Simulation summary

melt-quenched amorphous InGaZnO<sub>4</sub> (quench rate 270 K/ps), Ga atom (neighbours O at 1.85, 1.87, 1.96 and 2.06 Å; H at 1.67 Å; nearest metal Zn at 2.82 Å; 1.67 Å from the defect) at interstitial H (charge -1; as H on metal; nearest metals Ga at 1.7 Å, Ga at 1.8 Å, Ga at 2.5 Å, In at 2.8 Å and Ga at 3.2 Å) / r2SCAN (remark: such values missed their lab check; a learned potential made the glass; usually not the lowest form at this charge; includes a lasting rearrangement of the glass) / NQCC C_Q for Ga-71: 7.3 MHz / EFG asymmetry parameter η: 0.62
amorphous oxide with a metal composition of In:Ga:Zn = 1:3:2, Ga atom (bonded to 4 O at 1.80 to 1.86 Å), quenched sample no. 2, free of defects / r2SCAN (remark: such values missed their lab check; a learned potential made the glass) / NQCC C_Q for Ga-71: -13.9 MHz / EFG asymmetry parameter η: 0.58
amorphous oxide with a metal composition of In:Ga:Zn = 2:1:1, Ga atom (bonded to 4 O at 1.82 to 1.90 Å), quenched sample no. 5, free of defects / r2SCAN with semicore states (remark: such values missed their lab check; a learned potential made the glass) / NQCC C_Q for Ga-71: 22.2 MHz
amorphous oxide with a metal composition of In:Ga:Zn = 1:2:1, Ga atom (with a share of the trapped electrons; neighbours O at 1.90, 1.99, 2.00 and 2.20 Å; nearest metal Zn at 2.45 Å; 2.6 Å from the defect) at interstitial H (charge -1; as a hydroxyl; nearest metals Ga at 2.5 Å, Ga at 2.6 Å, Ga at 2.6 Å, Ga at 2.6 Å and In at 2.6 Å) / LAK on r2SCAN geometries (remark: such values missed their lab check; a learned potential made the glass; metals trap two of the electrons, and in HSE06 such forms are almost never as stable as charge +1) / NQCC C_Q for Ga-71: -23.6 MHz / EFG asymmetry parameter η: 0.28